DFT results

| crystal | symmetry | system | method | calculated VBM–CBM gap [eV] |
|---|---|---|---|---|
| ordered Hf0.75Zr0.25PdGe | Pm | - | DFT-HSE06 | 0.00 |
| PtOF3 | C2/m | at the lattice parameters of NiOF3 | DFT-HSE06 | 0.00 |
| MnRhCoSi | F-43m | (001) in-plane biaxial strain of -3%, no out-of-plane cell relaxation | TM | 0.00 |
| RbLiPtF6 | P312 | - | DFT (LDA) | 2.93 |
| TiV2N | P4/nmm | - | DFT-r2SCAN | 0.00 |
| TiNiAl3 | P3m1 | - | DFT-HSE06 | 0.00 |
| Mg2CoAl | P63/mmc | - | DFT-HSE06 | 0.00 |
| TaIr7 | Fm-3m | - | HSE03 | 0.00 |
| TiVB2 | Pmc21 | under 15 GPa | DFT-PBEsol | 0.00 |
| NiB4 | R-3m | under biaxial strain of -1.6% in the (0001) plane | DFT-PBEsol | 0.00 |
| UAg2 | Cmcm | - | DFT-HSE06 | 0.00 |
| SnZn4Se5 | I-4m2 | - | DFT-r2SCAN | 0.98 |